When B2 RuNb in Pm3̄m is calculated with DFT-PBEsol, the density of states within about 0.2 eV of the Fermi level is 1.540 states/eV per atom and the mean Fermi velocity is 3.428 10⁵ m/s.
When monoclinic PdCo₃GeSi₃ in Pm is calculated with DFT-PBE, the density of states within about 0.2 eV of the Fermi level is 0.336 states/eV per atom.
We ran r2SCAN+rVV10 on NbWS4 in P-6m2 and found that its density of states within about 0.2 eV of the Fermi level is 0.423 states/eV per atom.
We ran DFT-PBE on AuPb2Ga2 in Aea2 and found that its density of states within about 0.2 eV of the Fermi level is 0.478 states/eV per atom.
When monoclinic NiPt₂CoGe₄ in Pm (+1.6% strain applied along the [100] axis) is calculated with LAK, the density of states within about 0.2 eV of the Fermi level is 0.325 states/eV per atom.
We ran DFT-PBE on tetragonal MoWO₆ in P4/mmm (under 4 GPa) (remark: doubtful) and found that its density of states within about 0.2 eV of the Fermi level is 0.061 states/eV per atom.
We ran DFT-PBEsol on tetragonal NiCo₅Fe₂ in P4/mmm and found that its density of states within about 0.2 eV of the Fermi level is 1.112 states/eV per atom, its spin polarisation near the Fermi level is -61.44 % and its largest spin moment on one atom is 2.349 μB.
We ran r2SCAN+rVV10 on tetragonal CuSn₃O₄ in P4mm (biaxially strained by -2.4% in the (100) plane) and found that its density of states within about 0.2 eV of the Fermi level is 0.099 states/eV per atom, its spin polarisation near the Fermi level is -44.19 % and its largest spin moment on one atom is 0.572 μB.
When tetragonal SnC (tin carbide) in I4̄m2 is calculated with DFT-PBEsol (remark: doubtful), the density of states within about 0.2 eV of the Fermi level is 0.181 states/eV per atom.
We ran revPBE on an ultrathin sheet of TiSSe (constrained to the ReSSe lattice) and found that its density of states within about 0.2 eV of the Fermi level is 0.578 states/eV per atom.
We ran DFT (r2SCAN) on hexagonal IrMo in P6̄m2 and found that its density of states within about 0.2 eV of the Fermi level is 0.747 states/eV per atom and its mean Fermi velocity is 6.034 10⁵ m/s.
We ran DFT (LDA) on hexagonal Pt₄GeV in P6̄m2 and found that its density of states within about 0.2 eV of the Fermi level is 0.971 states/eV per atom, its spin polarisation near the Fermi level is 28.97 % and its largest spin moment on one atom is 0.875 μB.